RPBE on rescaled rev-vdW-DF2 geometries run on Pt in place of one Pd atom in the top plane of the Pd(100) surface (remark: the same calculation in rev-vdW-DF2 missed its lab check on pure metals) finished: ΔE_sub (Pt from Pt(s), Pd to Pd(s)) = 0.10 eV, energy of the impurity at this site relative to the same kind of site 3.9 Å deep (negative means more stable here) = 0.19 eV
rev-vdW-DF2 run on Zn in place of one Si atom 0.6 Å below the Co/Si-terminated CoSi(100) surface (remark: this method missed its lab check on pure metals; the clean slab may be magnetic) finished: ΔE_sub (Zn from Zn(s), Si to Si(s)) = 1.02 eV
RPBE on rescaled rev-vdW-DF2 geometries run on Ni/Si-terminated NiSi(111) with one Si atom in the outermost plane replaced by F, F relaxes to an off-site position, axes chosen so that b < a < c (remark: the same calculation in rev-vdW-DF2 missed its lab check on pure metals; metastable, as the impurity lies lower away from the site) finished: substitutional formation energy E_f (μ_F from gaseous HF minus 1/2 H₂, μ_Si from bulk solid Si) = 0.16 eV, energy of the impurity at this site relative to the same kind of site 4.9 Å deep (negative means more stable here) = -2.77 eV
r²SCAN run on Ir-for-Ti substitution in amorphous TiB₂, site-averaged (remark: not checked against measurements; a learned potential made the glass) finished: formation energy of the substitutional atom, bulk Ir and Ti references = 1.39 eV
r2SCAN+rVV10 on rescaled rev-vdW-DF2 geometries run on Mg_Si in TaSi₂(101̄2) (Si termination, depth 4.2 Å) (remark: the same calculation in rev-vdW-DF2 missed its lab check on pure metals) finished: ΔE_sub (Mg from Mg(s), Si to Si(s)) = 1.60 eV
r2SCAN+rVV10 on rescaled rev-vdW-DF2 geometries run on Si-terminated NiSi₂(111) with one Si atom in the surface plane replaced by Hf (remark: the same calculation in rev-vdW-DF2 missed its lab check on pure metals) finished: ΔE_sub (Hf from Hf(s), Si to Si(s)) = 0.47 eV, energy of the impurity at this site relative to the same kind of site 4.6 Å deep (negative means more stable here) = 0.20 eV
RPBE on rescaled rev-vdW-DF2 geometries run on Al_Si in WSi₂(112) (tetragonal phase, Si termination, depth 2.5 Å) (remark: the same calculation in rev-vdW-DF2 missed its lab check on pure metals) finished: ΔE_sub (Al from Al(s), Si to Si(s)) = 0.20 eV, energy of the impurity at this site relative to the same kind of site 4.4 Å deep (negative means more stable here) = 0.01 eV
RPBE on rescaled rev-vdW-DF2 geometries run on single substitutional In impurity in the surface plane of Rh(111) (remark: the same calculation in rev-vdW-DF2 missed its lab check on pure metals) finished: E_form(In_Rh) with respect to InH₃(g) − 3/2 H₂(g) and solid Rh = -3.15 eV, energy of the impurity at this site relative to the same kind of site 4.3 Å deep (negative means more stable here) = -1.39 eV
RPBE on rescaled rev-vdW-DF2 geometries run on O in place of one Ru atom 4.6 Å below the Ru(10-10) surface, O relaxes off the site (remark: the same calculation in rev-vdW-DF2 missed its lab check on pure metals) finished: substitutional formation energy E_f (μ_O from gaseous H₂O minus H₂, μ_Ru from bulk solid Ru) = 4.00 eV
RPBE on rescaled rev-vdW-DF2 geometries run on O_Si in MoSi₂(112) (tetragonal phase, Si termination, depth 2.5 Å) (remark: the same calculation in rev-vdW-DF2 missed its lab check on pure metals; metastable, as a structure with a displaced host atom lies over 1 eV lower) finished: substitutional formation energy E_f (μ_O from gaseous H₂O minus H₂, μ_Si from bulk solid Si) = 3.53 eV, energy of the impurity at this site relative to the same kind of site 4.4 Å deep (negative means more stable here) = -0.34 eV
rev-vdW-DF2 run on Hf in place of one Mo atom 1.5 Å below the Si-terminated Mo3Si(110) surface (remark: this method missed its lab check on pure metals) finished: ΔE_sub (Hf from Hf(s), Mo to Mo(s)) = -0.24 eV, energy of the impurity at this site relative to the same kind of site 4.1 Å deep (negative means more stable here) = -0.09 eV
rev-vdW-DF2 run on tin substituted for one silicon atom 1.4 Å beneath the silicon-terminated (011) surface of RhSi with the MnP-type structure, Sn relaxes to an off-site position, axes chosen so that b < a < c (remark: this method missed its lab check on pure metals) finished: ΔE_sub for host + α-Sn(s) → Sn-substituted host + Si(s) = 1.38 eV, energy of the impurity at this site relative to the same kind of site 4.2 Å deep (negative means more stable here) = -0.15 eV
RPBE on rescaled rev-vdW-DF2 geometries run on Si-terminated C54-TiSi₂(111) with one Ti atom 1.0 Å below the surface replaced by O, shortest axis a, longest axis c, oxygen relaxes out of the lattice site (remark: the same calculation in rev-vdW-DF2 missed its lab check on pure metals; the clean surface is partly reconstructed) finished: substitutional formation energy E_f (μ_O from gaseous H₂O minus H₂, μ_Ti from bulk solid Ti) = 1.56 eV, energy of the impurity at this site relative to the same kind of site 4.7 Å deep (negative means more stable here) = -2.24 eV
BEEF-vdW on rescaled rev-vdW-DF2 geometries run on one fluorine atom incorporated on the aluminum sublattice of RuAl at 4.2 Å below the Al/Ru-terminated (110) face (remark: the same calculation in rev-vdW-DF2 missed its lab check on pure metals) finished: substitutional formation energy E_f (μ_F from gaseous HF minus 1/2 H₂, μ_Al from bulk solid Al) = 5.73 eV
RPBE on rescaled rev-vdW-DF2 geometries run on one tin atom incorporated on the aluminum sublattice of CoAl at 2.1 Å below the Al/Co-terminated (110) face (remark: the same calculation in rev-vdW-DF2 missed its lab check on pure metals) finished: ΔE_sub for host + α-Sn(s) → Sn-substituted host + Al(s) = 1.77 eV, energy of the impurity at this site relative to the same kind of site 4.1 Å deep (negative means more stable here) = -0.19 eV
rev-vdW-DF2 run on In in place of one Al atom in the top plane of the Al-terminated γ-TiAl(110) surface, indices of the four-atom cell (remark: this method missed its lab check on pure metals) finished: E_form(In_Al) with respect to InH₃(g) − 3/2 H₂(g) and solid Al = -2.18 eV, energy of the impurity at this site relative to the same kind of site 5.5 Å deep (negative means more stable here) = -0.67 eV
r2SCAN+rVV10 on rescaled rev-vdW-DF2 geometries run on Mg substituting for one Mo atom at a depth of 4.4 Å in Mo(110) (remark: the same calculation in rev-vdW-DF2 missed its lab check on pure metals) finished: ΔE_sub (Mg from Mg(s), Mo to Mo(s)) = 0.81 eV
RPBE on rescaled rev-vdW-DF2 geometries run on Ge substituting for one Ir atom 0.7 Å beneath the stepped Ir(211) surface (remark: the same calculation in rev-vdW-DF2 missed its lab check on pure metals) finished: ΔE_sub (Ge from Ge(s), Ir to Ir(s)) = -0.91 eV, energy of the impurity at this site relative to the same kind of site 4.6 Å deep (negative means more stable here) = -1.50 eV
BEEF-vdW on rescaled rev-vdW-DF2 geometries run on Hf in place of one Ni atom 2.1 Å below the Al/Ni-terminated NiAl(110) surface (remark: the same calculation in rev-vdW-DF2 missed its lab check on pure metals) finished: Hf_Ni defect formation energy (μ_Hf from solid Hf, μ_Ni from ferromagnetic bulk Ni) = 1.94 eV, energy of the impurity at this site relative to the same kind of site 4.2 Å deep (negative means more stable here) = -0.48 eV
r²SCAN run on Ru-for-Zr substitution in amorphous Cu₅₀Zr₅₀, site-averaged (remark: not checked against measurements; a learned potential made the glass; only 1 site gave a value) finished: formation energy of the substitutional atom, bulk Ru and Zr references = 0.07 eV
rev-vdW-DF2 run on one fluorine atom incorporated on the cobalt sublattice of CoSi₂ at 3.8 Å below the Co/Si-terminated (110) face, F shifts off the site during geometry optimization (remark: this method missed its lab check on pure metals) finished: substitutional defect formation energy E_f (F source: gaseous HF − ½ H₂, Co sink: ferromagnetic solid Co) = 2.40 eV
RPBE on rescaled rev-vdW-DF2 geometries run on substitutional Sc on the Al site 2.5 Å beneath the Al/Sc-terminated (111) surface of Al₃Sc (remark: the same calculation in rev-vdW-DF2 missed its lab check on pure metals) finished: ΔE_sub (Sc from Sc(s), Al to Al(s)) = 0.66 eV, energy of the impurity at this site relative to the same kind of site 4.9 Å deep (negative means more stable here) = -0.08 eV
RPBE on rescaled rev-vdW-DF2 geometries run on O substituting for one Ti atom at a depth of 5.1 Å in Si/Ti-terminated TiSi(210), axes b < c < a, O relaxes off the site (remark: the same calculation in rev-vdW-DF2 missed its lab check on pure metals) finished: substitutional formation energy E_f (μ_O from gaseous H₂O minus H₂, μ_Ti from bulk solid Ti) = 3.67 eV
BEEF-vdW on rescaled rev-vdW-DF2 geometries run on Ta in place of one Ti atom 4.5 Å below the Ti(0001) surface (remark: the same calculation in rev-vdW-DF2 missed its lab check on pure metals; magnetic, but relaxed without spin) finished: ΔE_sub (Ta from Ta(s), Ti to Ti(s)) = 0.31 eV
rev-vdW-DF2 run on Mn substituting for one Cu atom at a depth of 2.5 Å in Cu(110) (remark: this method missed its lab check on pure metals) finished: substitution energy E_sub (references: gas-phase Mn atom, bulk solid Cu) = -3.47 eV, energy of the impurity at this site relative to the same kind of site 3.7 Å deep (negative means more stable here) = -0.10 eV
BEEF-vdW on rescaled rev-vdW-DF2 geometries run on Ni-terminated δ-Ni₂Si(100) with Cu substituted for one Si atom 3.1 Å below the surface, shortest axis b, longest axis c (remark: the same calculation in rev-vdW-DF2 missed its lab check on pure metals; the clean slab may be magnetic) finished: ΔE_sub (Cu from Cu(s), Si to Si(s)) = 1.79 eV
r2SCAN+rVV10 on rescaled rev-vdW-DF2 geometries run on Al in place of one Ti atom 0.2 Å below the TiN(100) surface (remark: the same calculation in rev-vdW-DF2 missed its lab check on pure metals) finished: ΔE_sub (Al from Al(s), Ti to Ti(s)) = 1.66 eV, energy of the impurity at this site relative to the same kind of site 4.2 Å deep (negative means more stable here) = 0.03 eV
RPBE on rescaled rev-vdW-DF2 geometries run on Ni(100) (FM state) with S on one Ni site 3.4 Å deep (remark: the same calculation in rev-vdW-DF2 missed its lab check on pure metals) finished: S-for-Ni replacement energy (reservoirs: gaseous H₂S minus H₂, ferromagnetic bulk Ni) = 0.92 eV, energy of the impurity at this site relative to the same kind of site 5.2 Å deep (negative means more stable here) = 0.02 eV
rev-vdW-DF2 run on W substituting for one Ir atom at a depth of 2.3 Å in Al/Ir-terminated IrAl(110) (remark: this method missed its lab check on pure metals) finished: ΔE_sub (W from W(s), Ir to Ir(s)) = 2.88 eV, energy of the impurity at this site relative to the same kind of site 4.4 Å deep (negative means more stable here) = -0.08 eV
RPBE on r2SCAN geometries run on Al-for-Ti substitution in amorphous TiSi, site-averaged (remark: not checked against measurements; a learned potential made the glass) finished: formation energy of the substitutional atom, bulk Al and Ti references = 1.08 eV
RPBE on rescaled rev-vdW-DF2 geometries run on S in place of one Si atom 0.4 Å below the Si-terminated NbSi2(10-12) surface (remark: the same calculation in rev-vdW-DF2 missed its lab check on pure metals) finished: substitutional formation energy E_f (μ_S from gaseous H₂S minus H₂, μ_Si from bulk solid Si) = -0.88 eV, energy of the impurity at this site relative to the same kind of site 4.1 Å deep (negative means more stable here) = -1.81 eV
rev-vdW-DF2 run on P in place of one N atom 0.8 Å below the N-terminated ε-TaN(10-11) surface (remark: this method missed its lab check on pure metals) finished: substitution energy (P taken from gaseous PH3 minus 3/2 H2, N returned to gaseous NH3 minus 3/2 H2) = 0.13 eV, energy of the impurity at this site relative to the same kind of site 4.8 Å deep (negative means more stable here) = -3.00 eV